WTaMoCo5 in Cm
functional: DFT (r2SCAN)
theoretical bandgap energy: 0.00 eV